{"compound": "4H-SiC", "space_group": "P63mc", "system": "N on C's site next to interstitial O, in its lowest form at each charge", "method": "DD-r2SCAN", "remark": "not checked against measurements", "minimum eigenvalue of the elastic dipole tensor P(q = -1), electron chemical potential at the VBM (positive for a defect that expands the host) [eV]": 9.4, "P2 (principal elastic dipole components ordered P1 ≤ P2 ≤ P3, positive = expansive), q = -1, EF = E_VBM [eV]": 10.1, "highest principal component of the elastic dipole tensor, P_max (charge state -1, Fermi level at the valence band maximum, positive for expansion of the host) [eV]": 12.3}
{"compound": "amorphous InGaZnO4 (a-InGaZnO4)", "system": "Ga atom (bonded to 4 O; 3.47 Å from the defect) at an O vacancy holding one H (charge +1; as H on metal; the missing O was bonded to 3 In and 1 Ga; nearest metals In at 2.2 Å, Ga at 2.3 Å, In at 2.3 Å, In at 2.7 Å and Ga at 3.6 Å)", "method": "r²SCAN", "remark": "such values missed their lab check; a learned potential made the glass", "⁷¹Ga quadrupole coupling constant (C_Q) [MHz]": 6.2, "asymmetry parameter η of the electric field gradient tensor": 0.65}
{"compound": "oxygen vacancy in amorphous indium–gallium–zinc oxide (In:Ga:Zn atomic ratio 1:1:2)", "system": "162-atom supercell, sample 1", "method": "HSE06", "remark": "a learned potential made the glass; not checked against measurements; corrected for the glass's own relaxation", "effective long-range hopping barrier with the deepest site as energy zero, charge +2 [eV]": 1.36}
{"compound": "gas-phase reaction InMe2(NiPr2) → InMe2(NHiPr) + propene", "method": "transition-state theory on PBE0-D3(BJ)", "remark": "not checked against measurements", "log10 of the HPL rate constant k∞ in s⁻¹ at 200 °C": -15.7, "log10 of the HPL rate constant k∞ in s⁻¹ at 300 °C": -10.6, "log10 of the HPL rate constant k∞ in s⁻¹ at 400 °C": -7.0}
{"compound": "gas-phase reaction of Zn(SH) with a free electron to produce Zn and the SH⁻ anion", "method": "ωB97M-V//ωB97X-D3(BJ)", "remark": "not checked against measurements", "thermochemical threshold at 0 K [eV]": -1.06}
{"compound": "thermal ALD of Rh on Rh(111) from Rh(acac)(cod), then O2, then H2", "system": "doses: 10 Pa for 2 s then 100 Pa for 10 s then 100 Pa for 10 s, with 5 s purges, acac: acetylacetonate, cod: 1,5-cyclooctadiene", "method": "a mean-field microkinetic model on r2SCAN+rVV10//rev-vdW-DF2 (worse than guessing on published processes)", "remark": "this model missed its lab check; the model has no sink for the precursor's carbon, so any that stays limits growth; the slab's lower magnetic state isn't used", "lower limit of the ALD temperature window (scanned from 50 to 400 °C) [°C]": 150}
{"compound": "dissociation of adsorbed COOH into adsorbed CO and OH on the Al-terminated Al3Ta(110) surface", "method": "harmonic transition-state theory on rev-vdW-DF2", "remark": "this method missed its lab check on barriers", "lg(k_fwd/s⁻¹) at 200 °C": 6.8, "lg(k_fwd/s⁻¹) at 300 °C": 7.8, "lg(k_fwd/s⁻¹) at 400 °C": 8.6, "log10 of the backward rate constant in site⁻¹ s⁻¹ at 300 °C and unit coverages": -0.6}
{"compound": "a single Co adatom on bare GaAs(110)", "method": "r2SCAN+rVV10", "remark": "this method missed its lab check on barriers; it lies within the top layers, so is no ordinary adatom; assumes that the spin changes freely along the path", "surface migration energy by the hopping mechanism, easiest direction [eV]": 0.475, "activation energy for adatom hopping in the second easiest direction [eV]": 1.312}
{"compound": "gaseous TaCl4(NMe3)", "system": "name: tetrachloro(trimethylamine)tantalum", "method": "ωB97M-V//ωB97X-D3(BJ)", "remark": "not checked against measurements", "adiabatic electron affinity Eea [eV]": 1.60}
{"compound": "pristine W(110)", "system": "C atom (in C2H5O; bonded to 2 H, O and C) of reacted Si(OEt)4 (split into C6H15O3Si (on W) and C2H5O (on W)), coverage = 0.88/nm2", "method": "r2SCAN ΔSCF on r2SCAN+rVV10 geometries", "remark": "not checked against measurements; other products may be lower", "core-level C 1s binding-energy shift (relative to C bonded to 2 H, O and C in gaseous Si(OEt)4, after adding the adsorbate-free surface's work function) [eV]": -0.75, "initial-state part of the C 1s shift (relative to C bonded to 2 H, O and C in gaseous Si(OEt)4, after adding the adsorbate-free surface's work function) [eV]": 1.46, "final-state (screening) part of the C 1s shift (relative to C bonded to 2 H, O and C in gaseous Si(OEt)4, after adding the adsorbate-free surface's work function) [eV]": -2.21}
{"compound": "isolated Cu adatom on one Rh layer pseudomorphic with Ir(111)", "method": "RPBE", "remark": "not checked against measurements; the added element's arrangement is assumed", "surface migration energy by the hopping mechanism, easiest direction [eV]": 0.106}
{"compound": "an isolated pair of neutral Mg and Mo atoms", "system": "lowest electronic state found, classical scattering by the repulsive part of the potential, by centre-of-mass energy", "method": "scalar-relativistic PBE0", "remark": "not checked against measurements", "transport cross-section σtr at E = 100 eV [Å²]": 3.68, "transport cross-section σtr at E = 300 eV [Å²]": 2.07, "transport cross-section σtr at E = 1000 eV [Å²]": 1.00, "transport cross-section σtr at E = 3000 eV [Å²]": 0.474}
{"compound": "a-Si3N4 with 4.3 NH2/nm² and 4.3 NH/nm²", "system": "O atom (in a molecule with no bond to the surface; bonded to H and C; donating an H bond to N) of intact adsorbed HCOOH, coverage = 0.86/nm2", "method": "r2SCAN on r2SCAN+rVV10 geometries", "remark": "one small patch, and a learned potential made the glass; the surface is metastable, as it has a lower form", "net Bader charge of the oxygen atom in the ground state [e]": -1.25, "net Bader charge of the core-ionized oxygen atom, core-hole charge included [e]": -0.72, "core-hole-induced increase in the adsorbate's Bader electron count (overestimates CT)": 0.18}
{"compound": "adsorbed RuHF4 + adsorbed H → adsorbed RuF4 + adsorbed H2 on Al-terminated RuAl(100)", "method": "harmonic transition-state theory on r2SCAN+rVV10//rev-vdW-DF2", "remark": "the same calculation in rev-vdW-DF2 missed its lab check on barriers", "common logarithm of the rate constant of the forward reaction in s⁻¹ per site, at 200 °C and unit coverages": -4.3, "common logarithm of the rate constant of the forward reaction in s⁻¹ per site, at 300 °C and unit coverages": -1.3, "common logarithm of the rate constant of the forward reaction in s⁻¹ per site, at 400 °C and unit coverages": 0.8, "log10 of the backward rate constant in site⁻¹ s⁻¹ at 300 °C and unit coverages": -4.6}
{"compound": "second transition state in the aqueous cleavage of the Ge-O bond of Ge(GeH3)3-OH (a cluster model of germanium) by H3PO4", "system": "3 further explicit waters, etchant at 1 mol/L, associative path; at this point: Ge-O breaks", "method": "B3LYP-D4/C-PCM", "Ge–O(leaving group) distance [Å]": 4.177, "imaginary frequency magnitude [cm-1]": 35}
{"compound": "baddeleyite-type HfO2", "system": "substitutional Se on the O site, 0 charge state, on the oxygen site with 3 hafnium neighbors between 2.04 and 2.14 Å", "method": "r²SCAN", "average net Bader charge of 2 hafnium atoms at a distance of 2.4 Å from the defect centre [e]": 2.51, "atoms-in-molecules (AIM) charge of one hafnium atom 2.6 Å from the defect's center [e]": 2.57, "atoms-in-molecules (AIM) charge of one oxygen atom 2.7 Å from the defect's center [e]": -1.30, "average Bader charge of 2 O atoms 2.8 Å from the defect center (lower-valued of 2 types at that distance) [e]": -1.35, "q_Bader(O) for one atom 2.8 Å from the defect center (higher of 2 distinct values at this distance) [e]": -1.30, "average net Bader charge of 3 oxygen atoms at a distance of 2.9 Å from the defect centre [e]": -1.33}
{"compound": "Au", "space_group": "No. 225", "system": "freestanding [100]-oriented nanowire, 0.57 nm in diameter,, 6 atoms/cell, 300 K, I ∥ wire axis", "method": "r²SCAN", "remark": "not checked against measurements; partly reconstructed from the ideal cut", "ballistic electrical conductance for a chemical potential shift of -0.2 eV [G₀]": 3.00, "ballistic electrical conductance for a chemical potential shift of -0.1 eV [G₀]": 3.00, "ballistic electrical conductance for a chemical potential shift of +0.1 eV [G₀]": 3.00, "ballistic electrical conductance for a chemical potential shift of +0.2 eV [G₀]": 3.00}
{"compound": "(101) surface of α-cristobalite SiO2 with 4.9 Q³ silanols/nm²", "system": "band of the Si-O stretch of OH bonded to Si (mixed with the motion of the slab's own bonds; bend of OH bonded to Si; one mode per cell) at the reacting site before the step O-HfCl3* + N2H4 → O-HfCl2(NHNH2)* + HCl (earlier: HfCl4 binds at O-H and loses Cl as HCl), simulation cell of 1.6 nm²", "method": "rev-vdW-DF2", "remark": "such values missed their lab check in r2SCAN+rVV10", "harmonic frequency ω [cm-1]": 946}
{"compound": "one nitrogen atom introduced into the amorphous WN structure", "system": "averaged over cells, 50% occupancy of the most stable site in equilibrium with ideal N2 gas", "method": "r²SCAN", "remark": "not checked against measurements; a cell of the glass isn't fully settled; a learned potential made the glass", "log₁₀(p/bar) of the gas at 25 °C": -10.6, "log₁₀(p/bar) of the gas at 100 °C": -6.6, "log₁₀(p/bar) of the gas at 400 °C": 0.4}
{"compound": "a Si dangling bond (backed by one Ge, one O and one Si) with added SH near the interface of HfO2/SiO2 on Si0.75Ge0.25(001) strained to Si", "system": "0.6 Å into the Si0.75Ge0.25 from interface 1, the upper (001) face of Si0.75Ge0.25 against SiO2", "method": "r²SCAN", "remark": "one site in one model; the site was built around H, so may be tight; a lower structure may be missing; not checked against measurements", "binding energy with respect to a gas-phase SH radical, positive when bound, with charge q = 0 before and after [eV]": 2.88, "binding energy (positive if bound) relative to a free SH radical (Fermi level at the VBM of Si0.75Ge0.25) [eV]": 2.88, "binding energy (positive if bound) relative to a free SH radical (Fermi level at mid-gap of Si0.75Ge0.25) [eV]": 2.88, "binding energy (positive if bound) relative to a free SH radical (Fermi level at the CBM of Si0.75Ge0.25) [eV]": 2.88}
{"compound": "Ca-substituted wurtzite ZnO (25% cation-site substitution)", "system": "(0001) growth plane, +1% biaxial strain, disorder represented by a single quasi-random Zn36Ca12O48 supercell", "method": "LDA", "remark": "not checked against measurements", "a-axis lattice parameter [Å]": 3.357, "c-axis lattice parameter [Å]": 5.084}
{"compound": "Cu3Au-type SnPd3", "method": "r2SCAN + Boltzmann transport with electron-phonon scattering", "remark": "this method missed its lab check on Hall coefficients for a constant mean free path", "ordinary Hall coefficient for ωcτ ≪ 1 at 295 K (RH < 0 for electrons) [×10⁻¹⁰ m³/C]": 59.7, "295 K carrier Hall mobility (phonon scattering only) [cm²/(V s)]": 250}
{"compound": "interstitial H in amorphous In-Zn oxide (In:Zn = 1:3)", "system": "153-atom sample no. 1", "method": "r²SCAN", "remark": "a learned potential made the glass; the activation energy is too high, to judge by measurements", "effective long-range hopping barrier with the deepest site as energy zero, charge +1 [eV]": 1.17}
{"compound": "one Bi atom on a free-standing 1H-MoS2 monolayer with a top-bottom S vacancy pair at the closest possible separation", "method": "r2SCAN+rVV10", "remark": "this method missed its lab check", "adsorption energy at the most stable site, relative to the isolated atom (positive = bound) [eV]": 2.57, "transition-state energy relative to the isolated atom, for passage through the sheet [eV]": 1.86, "adsorption energy at the most stable site relative to bulk Bi, negative if more stable than the bulk [eV]": -0.02, "E_f of the penetration transition state (μ_Bi = bulk Bi) [eV]": 4.40, "energy at the most stable site relative to an adatom on the pristine sheet [eV]": -2.24, "transition-state energy for passing through the sheet, relative to an adatom on the pristine sheet [eV]": 2.18}
{"compound": "Se-decorated O vacancy near the interface of amorphous Al2O3 on amorphous InGaZnO4", "system": "in the amorphous Al2O3, 0.6 Å away from interface 1", "method": "HSE06", "remark": "one site in one model", "net spin magnetic moment in charge state +1 [μ_B]": 1, "distance from the Se atom to its nearest bonded neighbor, Al, in the +1 charge state [Å]": 2.578, "IAO charge of the Se atom, charge state +1 [e]": -0.06, "Hirshfeld spin moment of the Se atom carrying the most spin, charge state +1 [μ_B]": 0.55}
{"compound": "tBuNH2 adsorbed on hydroxylated anatase TiO2(001), with 4.7 terminal OH per nm²", "system": "coverage 0.78 per nm², reacted: C4H12N (with H from the surface, unbound)", "method": "rev-vdW-DF2//r2SCAN+rVV10", "remark": "not checked against measurements; the real surface's reconstruction is left out; other products may be lower", "adsorption energy of the reacted state relative to the gas-phase molecule (negative if exothermic) [eV]": -1.36}
{"compound": "reaction SeBr(NH2)(g) + e⁻ → SeBr(g) + NH2⁻(g)", "method": "PBE0-D3(BJ)//ωB97X-D3(BJ)", "remark": "not checked against measurements", "thermochemical threshold at 0 K [eV]": 1.97}
{"compound": "gas-phase reaction WF6 + SiH(OSiH3)3 → WHF5 + SiF(OSiH3)3", "system": "second reactant: a molecular model of a hydride; surface modeled: silica", "method": "ωB97X-D3(BJ)", "d(W-F) for the reacting bond of reactant 1 [Å]": 1.84, "Mayer bond order of the reacting W-F bond in the first reactant": 1.09, "Hirshfeld partial charge on the W atom of the first reactant [e]": 0.99, "r(Si-H) for the reacting bond of reactant 2 [Å]": 1.47, "Mayer bond order of the second reactant's reacting silicon–hydrogen bond": 0.97, "Hirshfeld charge of the reacting Si atom in the second reactant [e]": 0.56}
{"compound": "non-crystalline ZrF4", "system": "reaction ZrCl3* + F* + HCl(g) → ZrCl4* + HF(g) at a top Zr atom (originally bonded to 6 F), cell area 1.39 nm²", "method": "rev-vdW-DF2//r2SCAN+rVV10", "remark": "not checked against measurements; a state may be metastable; one site of one small amorphous model", "energy change on ligand uptake [eV]": 0.67}
{"compound": "gas-phase dissociative ionization e⁻ + BMe2(NH3) → BMe2 + NH3⁺ + 2 e⁻", "method": "PBE0-D3(BJ)//ωB97X-D3(BJ)", "remark": "not checked against measurements", "thermochemical threshold at 0 K [eV]": 10.91}
{"compound": "MFM capacitor at V = 0 (film: Pca21 Hf0.5Zr0.5O2 (111), both electrodes: Ru (0001))", "system": "6 cation planes thick, ordered alloy, hcp Ru strained to fit the film, abrupt single-domain model, polarization counted from cubic fluorite, with 1/2 O removed for each outermost cation at its top interface, polarized toward the top interface, at the interface that the polarization points away from", "method": "r2SCAN+rVV10", "remark": "not checked against measurements", "film–electrode spacing, measured from the outermost cations to the first electrode plane [Å]": 2.87, "buckling Δz of the first electrode plane [Å]": 0.15, "areal Bader charge density of the nearer half of the electrode [e/nm²]": 1.17, "average Bader charge of the film's outermost O atoms [e]": -1.24, "maximum protrusion of film oxygen beyond the film's outermost cations [Å]": 0.96}
{"compound": "Cr atom at an interstitial site inside a suspended 2H-MoTe2 monolayer", "method": "HSE06", "remark": "a hybrid suits the metal reservoir poorly; not checked against measurements", "defect formation energy in the neutral charge state, with the Cr chemical potential set by bcc Cr [eV]": 1.74}